DFT results

## amorphous SiO₂ with 4.1 OH/nm², reaction O-[C3H9Si]* + Ru(acac)2(CO)2 → O-Ru(acac)(CO)2* + [C3H9Si]acac (Ru(acac)2(CO)2 = bis(acetylacetonato)dicarbonylruthenium) at a full inhibitor layer of (dimethylamino)trimethylsilane (bound by SiMe3(NMe2) + H* → SiC3H9* + C2H7N; 2.8 per nm²), 1.45 nm² slab cell, gas phase at 10 Pa
transition-state theory on rev-vdW-DF2//r²SCAN+rVV10 results
remark: not checked against measurements; from a constrained structure, not a true saddle; one patch of a glass that a learned potential made; the slab has a lower form; with estimated vibrations
decadic logarithm of the rate coefficient in s⁻¹ for reaction out of the adsorbed state at 250 °C: -27.8

## Cu2O(100) with 5.6 bridging OH per nm² (a model of copper's native oxide), reaction butanal → C4H7O* + H* (as an enolate), 1.43 nm² cell, gas at 10 Pa
transition-state theory on rev-vdW-DF2//r²SCAN+rVV10 results
remark: this method missed its lab check on sticking probabilities; a lower path may exist; with estimated vibrations
decadic logarithm of the rate coefficient in s⁻¹ for reaction out of the adsorbed state at 250 °C: -2.6

## a-Si₂N₂O (NH₂: 1.7 nm⁻², OH: 3.4 nm⁻², NH: 3.4 nm⁻²), reaction N-H* + MoOCl4 → N-MoOCl3* + HCl, 1.18 nm² slab cell, gas phase at 10 Pa
transition-state theory on HSE06-D3(BJ)//r²SCAN+rVV10 results
remark: r2SCAN+rVV10 missed its lab check on sticking probabilities; a lower path may exist; its edge-sharing tetrahedra may be unusually reactive; one patch of a glass that a learned potential made; other bonds change too; the slab has a lower form; with estimated vibrations
decadic logarithm of the rate coefficient in s⁻¹ for reaction out of the adsorbed state at 250 °C: 2.8

## bare W(110), reaction [C3H9O3Si]* + HfCp(NMe2)3 → NMe2* + [C3H9O3Si]Hf(C5H5)(NMe2)2* (HfCp(NMe2)3 = (cyclopentadienyl)tris(dimethylamido)hafnium) at a full inhibitor layer of trimethoxy(phenyl)silane (bound by SiPh(OMe)3 → SiC9H13O3* + ½ H2; 1.3 per nm²), 1.48 nm² cell, gas at 10 Pa
transition-state theory on optB88-vdW//r²SCAN+rVV10 results
remark: not checked against measurements; with estimated vibrations
decadic logarithm of the rate coefficient in s⁻¹ for reaction out of the adsorbed state at 250 °C: -15.5

## amorphous Al2O3 with 7.2 OH per nm², reaction MoCl5 → MoCl4* + Cl* at a full inhibitor layer of benzenethiol (bound by PhSH + OH* → C6H5S* + H2O; 2.7 per nm²), less one molecule per cell,, 1.11 nm² cell, gas at 10 Pa
transition-state theory on optB88-vdW//r²SCAN+rVV10 results
remark: not checked against measurements; one patch of a glass that a learned potential made; the slab has a lower form; with estimated vibrations
decadic logarithm of the rate coefficient in s⁻¹ for reaction out of the adsorbed state at 400 °C: 6.5

## amorphous HfO₂ with 6.7 OH/nm², reaction O-H* + Hf(NEtMe)4 → O-Hf(NEtMe)3* + HNEtMe (Hf(NEtMe)4 = tetrakis(ethylmethylamido)hafnium) at a full inhibitor layer of butylphosphonic acid (bound by BuPO3H2 + OH* → PC4H10O3* + H2O; 3.3 per nm²), 1.19 nm² slab cell, gas phase at 10 Pa
transition-state theory on optB88-vdW//r²SCAN+rVV10 results
remark: not checked against measurements; a structure isn't fully relaxed; from a constrained structure, not a true saddle; one patch of a glass that a learned potential made; other bonds change too; with estimated vibrations
decadic logarithm of the rate coefficient in s⁻¹ for reaction out of the adsorbed state at 250 °C: -33.1

## amorphous Si₃N₄, surface groups: 4.3 NH₂/nm² + 4.3 NH/nm², reaction N-[C4H8O]* + Ru(EtCp)2 → N-Ru(EtCp)* + [C4H8O]EtCp* (Ru(EtCp)2 = bis(ethylcyclopentadienyl)ruthenium) at a full inhibitor layer of butanal (bound by butanal → C4H8O*; 0.9 per nm²), 1.16 nm² slab cell, gas phase at 10 Pa
transition-state theory on HSE06-D3(BJ)//r²SCAN+rVV10 results
remark: not checked against measurements; a structure isn't fully relaxed; from a constrained structure, not a true saddle; its edge-sharing tetrahedra may be unusually reactive; one patch of a glass that a learned potential made; the slab has a lower form; with estimated vibrations
decadic logarithm of the rate coefficient in s⁻¹ for reaction out of the adsorbed state at 250 °C: -47.5

## wurtzite CoO(0001) with 5.7 bridging OH per nm² (a model of native cobalt oxide), reaction BuSH → SBu* + H* (by S-H scission; BuSH = butanethiol), 1.40 nm² slab cell, gas phase at 10 Pa
transition-state theory on optB88-vdW//r²SCAN+rVV10 results
remark: r2SCAN+rVV10 missed its lab check on sticking probabilities; a lower path may exist; an unconfirmed saddle; includes a rearrangement of the surface; this method nearly closes the oxide's gap; with estimated vibrations
decadic logarithm of the rate coefficient in s⁻¹ for reaction out of the adsorbed state at 250 °C: 9.5